First-principles data

At the r2SCAN level, Co12Pd4N3 (cobalt palladium nitride) (I4/mmm) shows a largest atomic moment of 1.98 μB, a magnetisation of 1.27 T, a size of the spin polarisation at Fermi level of 90 % and a lead of parallel spins over the best other order of 62 meV per magnetic atom.
At the GW (G0W0@HSE06) level, Cd4F4H6MgO8Pb (Pm) shows a computed band gap of 3.96 eV.
At the r2SCAN+U level, RaCu2O3 (radium copper oxide) (I4_1/amd) shows a largest atomic moment of 0.60 μB, a magnetisation of 0.00 T and a lead of parallel spins over the best other order of -38 meV per magnetic atom.
According to r2SCAN, ErFe4B (P6/mmm) (remark: 4f moments left out) has a largest atomic moment of 2.78 μB, a magnetisation of 1.27 T, a size of the spin polarisation at Fermi level of 7 % and a lead of parallel spins over the best other order of 26 meV per magnetic atom. In the lab, it shows a saturation moment per atom of 0.347 μB (CeCo4B type, 4.2 K).
According to r2SCAN, the (001) surface of CuAl2PN4 (Pnma) has a surface energy of 2.03 J/m².
At the r2SCAN level, Ag3VO4 (P213) shows a density of 6.48 g/cm³, an energy above competing phases of 109 meV/atom and a cohesive energy of 4.24 eV/atom.
According to r2SCAN, Ir2MnSn intermetallic (Cmmm) has a shear modulus of 92 GPa and a Young's modulus of 240 GPa.
According to r2SCAN+rVV10, PbSc2Se4 (lead scandium selenide) (Pnma) has a bulk modulus of 63 GPa.